compound & space group & case & method & remark & result & measured \\
\hline
Cd2PI & R3m & (11-20) surface, 4.3 Å film & HSE06@PBE & - & theoretical electronic band gap 3.02 eV & - \\
GaS & P-6m2 & sheet, 4 layers & PBE+D3(BJ) & doubtful & electron band mass 0.46 m_0 & - \\
Al2As5Ga2In(11-20) & R3m & 8.1 Å thick layer & PET-MAD-S 1.6 (machine-learned potential) & - & surface energy 0.68 J/m² & - \\
δ-NbNi3(100) & - & 8.4 Å thick layer & PBEsol & - & work function φ 4.86 eV & - \\
BrPZn2 & P3m1 & 2D form, 2-layer & PBE+D3(BJ) & - & cleaving energy 0.32 J/m² & - \\
GaO4Ta & I4_1/amd & - & PBEsol & - & cell volume per atom 11.0 A^3/atom & - \\
Co(110) & Fm-3m & 4.9 Å thick layer & LDA & doubtful: it includes the strain energy of another functional's geometry & surface energy 3.97 J/m² & Co (Fm-3m): mean surface energy 2.282 J/m² (high temperature, near melting point) \\
AuNaTe(11-20) & P6_3/mmc & 4.7 Å thick layer & HSEsol & - & theoretical electronic band gap 1.20 eV & - \\
As2Se3 & P21/c & - & LDA & - & harmonic mean of the directional hole effective masses 0.446 m_0 & - \\
SbTeTh & P4/nmm & Te_Th×, 24-atom host supercell, chemical potentials taken from the elemental phases & r²SCAN & - & defect formation energy 3.84 eV & - \\
Al3GaPN3 & P63mc & - & PBEsol & - & electron band mass 0.19 m_0 & - \\
Co2Pd & Immm & - & PBEsol & - & cell length a 2.590 angstrom; b-axis length 3.500 angstrom; unit-cell parameter c 7.929 angstrom & - \\
WC-type CTa(11-20) & P-6m2 & 7.6 Å thick layer & PBE & doubtful: it includes the strain energy of another functional's geometry & surface energy 2.61 J/m² & CTa (phase not stated): mean surface energy 1.29 J/m² (1373 K) \\
chalcopyrite CuInS2(110) & I-42d & 5.8 Å thick layer & LDA & - & CBM depth below vacuum 4.49 eV & CuInS2 (chalcopyrite, I-42d): electron affinity 4.04 eV \\
face-centered cubic Ac & - & Cs_Ac, Cs doping level: 3.7% & LDA & doubtful & average DOS within approximately ±0.4 eV of the Fermi level 1.559 states/eV per atom & - \\
Ir2NiRuSi8 & Cmmm & Ga_Ir, 1 out of 4 & PBEsol & - & average DOS within approximately ±0.4 eV of the Fermi level 0.289 states/eV per atom & - \\
Mo4Ta(0001) & R-3m & 13.7 Å thick layer & SCAN & - & average DOS within approximately ±0.2 eV of the Fermi level 0.642 states/eV per atom & - \\
ordered InAs0.5Sb0.5(100) & Pmn2_1 & 6.8 Å thick layer & PBE+D3(BJ) & - & CBM depth below vacuum 4.26 eV & - \\
ordered In0.4Ga0.6As(100) & C2 & 18.5 Å thick layer & HSE06@PBE & - & theoretical electronic band gap 1.43 eV & In0.4Ga0.6As (alloy, F-43m): band gap 0.9 eV (polycrystal, direct, n-type, extrapolated to 0 K, optical absorption) \\
S2Sn(110) & I-42d & 5.7 Å thick layer & RPBE+D3 & doubtful: it includes the strain energy of another functional's geometry & surface energy 0.42 J/m² & - \\
AlGaInN3 & P3m1 & - & PBEsol & - & cell length a 3.259 angstrom; unit-cell parameter c 8.082 angstrom; density ρ 5.665 g/cm^3; mean nearest-neighbour distance 1.949 angstrom; min. internuclear distance 1.861 angstrom & - \\
InS3Sc(010) & Cm & 3.8 Å thick layer & LDA & - & theoretical electronic band gap 2.02 eV & - \\
GeSb4Se8Sn & Cm & - & PET-OMat-S+D3(BJ) (machine-learned potential) & - & ΔE_f -0.30 eV atom⁻¹ & - \\
CoNi2RuSi8 & P4/mmm & - & PBE & - & average DOS within approximately ±0.4 eV of the Fermi level 0.309 states/eV per atom & - \\